First-principles data

We ran harmonic transition-state theory on optB88-vdW//rev-vdW-DF2 on the elementary step SiIOCH3* + * → CH3O* + SiI* on Si-terminated TaSi2(10-12) (remark: the same calculation in rev-vdW-DF2 missed its lab check on barriers; a pose with a barely broken bond is lower) and found that its log10(kf/s⁻¹) at 200 °C is 12.7, its log10(kf/s⁻¹) at 300 °C is 12.8 and its log10(kf/s⁻¹) at 400 °C is 12.8.
When the reaction Mo(MeCp)(CO)2(NO) → Mo(MeCp)(CO)2(NO)* (between the inhibitors; Mo(MeCp)(CO)2(NO) = dicarbonyl(methylcyclopentadienyl)(nitrosyl)molybdenum) at a full inhibitor layer of (dimethylamino)trimethylsilane (bound by SiMe3(NMe2) → SiC5H14N* + ½ H2; 2.0 per nm²) on bare Mo(110) surface (in-plane cell area 1.54 nm², pressure of the gas 10 Pa) is calculated with transition-state theory on optB88-vdW//r²SCAN+rVV10 (remark: not checked against measurements; from a constrained structure, not a true saddle; the inhibitors move aside, over an unknown barrier; the top may be a constrained point on the way into the layer; with estimated vibrations), the log10 of the surface reaction rate constant relative to the adsorbed state, k in s⁻¹, T = 250 °C is 8.2.
We ran DD-r²SCAN on chromium incorporated on the silicon sublattice (Cr_{Si}) in α-quartz silica (N↑ − N↓ equivalent to 2 μB at q = 0 and 3 μB at q = -1) (remark: such values missed their lab check) and found that its ΔE_rel at q = 0, initial geometry q = -1 is 1.80 eV, its dimensionless Huang–Rhys coupling constant S for the defect relaxing in charge state 0 from its charge -1 geometry is 58, its 1D effective phonon energy ħΩ, charge 0, 0/-1 CCD is 26 meV, its ΔE_rel at q = -1, initial geometry q = 0 is 1.82 eV, its dimensionless Huang–Rhys coupling constant S for the defect relaxing in charge state -1 from its charge 0 geometry is 55 and its 1D effective phonon energy ħΩ, charge -1, 0/-1 CCD is 29 meV.
We ran r²SCAN ΔSCF on r²SCAN+rVV10 geometries on a C atom (bonded to 2 H, C and Al; C-C 1.54 Å, C-Al 1.95 Å) of intact adsorbed AlEt3 on bare amorphous InGaZnO4 (coverage 0.86 per nm²) (remark: its lab check passed, but had no case like this; one small patch, and a learned potential made the glass; at best metastable, as a reacted form is lower) and found that its C 1s binding energy (referenced to the vacuum level of the adsorbate-free surface, calibrated to one measured line) is 288.88 eV.
When the aluminum–vacancy pair (Al_{Si}–V_{Si}) in silicon (N↑ − N↓ equivalent to 0 μB at q = +1 and 1 μB at q = 0) is calculated with hybrid DFT (HSE06) (remark: such energies were too low in their lab check), the photon energy of vertical emission on electron capture at charge +1, if radiative is 0.79 eV, the E_opt (vertical), electron photoionization to the conduction band from charge 0 is 1.01 eV, the vertical emission energy for radiative capture of a hole by the defect in charge state 0 is 0.13 eV and the vertical absorption energy for exciting a valence band electron to the defect at charge +1 is 0.35 eV.
When a surface O atom (bonded to 2 H and Hf; donating an H bond to O; 0.1 Å above the adsorbate-free surface's top heavy atom) beside reacted MeSO3H (split into CH3O3S (on Hf) and H (on O)) on HfO2(-111) (monoclinic, hydroxylated, 2.3 terminal OH nm⁻² + 2.3 bridging OH nm⁻²) (coverage = 0.76/nm2) is calculated with r²SCAN on r²SCAN+rVV10 geometries (remark: other products may be lower), the Q_Bader of O (ground state) is -1.36 e and the Bader charge of O with the core hole (hole charge included) is -1.05 e.
We ran DFT-PBEsol on a single cobalt atom on the (0001) face of ruthenium (remark: the same calculation in r2SCAN+rVV10 missed its lab check on metal adatoms) and found that its energy of adsorption from the free atom (negative for stable adsorption) is -4.791 eV.
We ran HSE06 on r²SCAN+rVV10 geometries on a MoS2 monolayer on a polar CuBiP2S6 monolayer (2×2 stacked on 1×1, lattice mismatch accommodated by straining the polar layer, when its dipole moment, initially directed away from MoS2, is reversed) (remark: not checked against measurements) and found that its valence-band offset shift Δ[Ev(MoS2) − Ev(polar layer)] is -0.228 eV and its Δ[⟨φ⟩(MoS2 atoms) − ⟨φ⟩(polar-layer atoms)] is 0.284 V.
When Er on Sn's site in rutile SnO2 in P42/mnm (charge -1, no free-carrier scattering, 1e20 defects/cm³, 300 K, relaxation-time approximation) is calculated with r²SCAN + T-matrix and Boltzmann transport (remark: this method missed its lab check on dopants that give free carriers; the defect's scattering is probably a little low), the phonon frequency f_50 at 50% of the accumulated κph is 2.9 THz and the mean free path below which phonons carry 50% of the heat is 62 nm.
We ran hybrid DFT (HSE06) on antisite nitrogen on the silicon sublattice (N_{Si}) in beta-silicon nitride (N↑ − N↓ equivalent to 1 μB at q = +2 and 0 μB at q = +1) and found that its total mass-weighted distortion ΔQ (+2/+1) is 4.31 amu^½ Å and its largest shift in atomic position between the relaxed +2 and +1 charge states is 0.73 Å.